amorphous 3:1:1 indium-gallium-zinc oxide, O atom (of those within 4 Å) whose 1s level changes most at an O vacancy (charge +2) by r2SCAN with a full core hole (remark: such values missed their lab check; a learned potential made the glass; some sites aren't minima in HSE06; some sites include a lasting rearrangement of the glass) => site-to-site scatter of the normalized first moment of the O K-edge absorption spectrum (1σ, 34 sites) 0.27 eV, mean O K-edge centroid energy for O bonded to 2 In, 1 Ga and 1 Zn (5 sites, 528–548 eV window, 1 eV broadening, calibrated against the experimental ZnO peak) 538.31 eV, O K-edge NEXAFS centroid position (528 to 548 eV, broadened by 1 eV, energy axis calibrated on the experimental ZnO peak, mean of the 4 absorbing sites with a first coordination shell of 3 In) 538.14 eV, O K-edge NEXAFS centroid position (528 to 548 eV, broadened by 1 eV, energy axis calibrated on the experimental ZnO peak, mean of the 4 absorbing sites with a first coordination shell of 4 In) 538.06 eV, mean O K-edge centroid energy for O bonded to 1 In, 1 Ga and 1 Zn (5 sites, 528–548 eV window, 1 eV broadening, calibrated against the experimental ZnO peak) 538.64 eV